crystal, symmetry, case, functional, result
orthorhombic ordered Zr0.5Ti0.5Si2, "F222, No. 22", -, DFT-PBE, lattice parameter a 4.967 angstrom; cell length b 8.493 angstrom; c-axis length 8.811 angstrom; crystal density 4.493 g/cm3; avg. NN distance r_NN 2.609 angstrom; smallest first-neighbour distance of zirconium 2.651 angstrom
trigonal RuCoNiSi6, "P3m1, No. 156", +2% biaxial strain parallel to (0001), DFT-PBEsol, lattice parameter a 3.888 angstrom; c-axis length 9.425 angstrom; crystal density 5.212 g/cm3; avg. NN distance r_NN 2.330 angstrom; smallest first-neighbour distance of cobalt 2.257 angstrom; distance from Co to its farthest first-shell neighbor 2.373 angstrom